{"compound": "17 µm of 3C-BN, doped to 2e15 cm⁻³", "method": "Band-to-band tunnelling model with HSE06 gap and PBE momentum matrix elements", "remark": "an upper limit", "log10 of the tunnelling current at breakdown [A/cm²]": -20}
{"compound": "CN/NC/P-terminated 3C-SiC(111) (1:1:1 site ratio, C face, ε = −2.3%)", "method": "GGA-PBEsol", "remark": "counted from the hydrogen-terminated face", "added surface stress [N/m]": -4.82}
{"compound": "Mg2OsH6", "space_group": "Fm-3m", "method": "evGW0", "theoretical band gap [eV]": 5.0}
{"compound": "PdPt₄SnP", "space_group": "#123", "system": "(111) slab", "method": "r²SCAN", "remark": "perhaps lowered by a distortion", "surface energy [J/m2]": 1.2}